Computed values

Calculations on GaAl2N2P(11-20) surface in P3m1 (6.7 Å film) with r²SCAN+D3(BJ) yield a calculated band gap of 1.39 eV.
Calculations on the (11-20) surface of CsHgBiF6 in P312 (6.2 Å film) with HSE12+SOC yield a calculated min. direct gap of 6.086 eV.
Calculations on Ba3Ga4Si2(110) surface in C2/m (16.2 Å film) with DFT (r2SCAN) yield a surface formation energy of 0.83 J/m^2.
With DFT (r2SCAN), we obtain for substitutional niobium on the tantalum site (NbTa) (site 1 of 3) in Ti5Ta5W2 in C2/m (1 in 15) a lattice constant a of 13.76 Å, a cell length b of 4.578 Å, a c lattice constant of 7.963 Å, an average of the 8 shortest interatomic distances from the doping site of 2.792 Å and a volume change per atom of -0.040 %.
With MACE-MPA-0+D3(BJ) (machine-learned potential), we obtain for Cd3O2S in Cc a K0 of 83 GPa.
With PBE0, we obtain for Cr substituting for Al in Al6Ge5 in R-3c (1 in 24) a net spin magnetic moment per cell of 3 Bohr magnetons and a max. atomic spin moment ms of 3.748 Bohr magnetons.
Calculations on substitutional bromine on the sulfur site (BrS) in Ag2CdSnS2Se2 in Fmm2 (1 in 8) with DFT (LDA) (remark: doubtful: it includes the strain energy of another functional's geometry) yield an energy of substitution of 0.16 eV.
With PET-OMAD-S (machine-learned potential), we obtain for Ba4SrZn5(110) surface in P4/mmm (5.6 Å film) a surface formation energy of 0.34 J/m^2.
Calculations on Nb4NiInC2(11-20) surface in P-6m2 (4.7 Å film) with r²SCAN+rVV10 yield a surface formation energy of 2.65 J/m^2.
Calculations on a neutral aluminum-on-arsenic antisite defect (AlAs) (next to 4 Al) in GaAl5P4As2 in P3m1 (36-atom cell) with DFT (LDA) yield a calculated occupied-unoccupied gap of 0.000 eV.
With PBEsol+DMFT, we obtain for Y3Co2Ni(110) surface in P4/mmm (4.7 Å film) a max. long-lived d moment (PM state) of 0.450 Bohr magnetons, a highest instantaneous on-site magnetic moment of the d electrons of 1.477 Bohr magnetons and a quasiparticle mass renormalization of 1.553.
With DFT (r2SCAN), we obtain for TaPt5(010) surface in Cmmm (5.9 Å film) a DOS within ~0.2 eV of EF of 0.621 states/eV per atom.
Calculations on Pt5Pd4(010) surface in Immm (16.5 Å film) with DFT-PBEsol yield a surface formation energy of 2.29 J/m^2.
With mBEEF, we obtain for V4NiPd2 in Cmmm (remark: doubtful: it includes the strain energy of another functional's geometry) a formation energy per atom of -0.11 eV/atom.
With DFT-PBEsol, we obtain for the (110) surface of ZrIrCoZn in F-43m (4.3 Å film) a surface formation energy of 1.92 J/m^2.
Calculations on TaFeIr6 in Pmma with DFT (r2SCAN) (remark: not the ground state) yield a formation energy per atom of -0.41 eV/atom.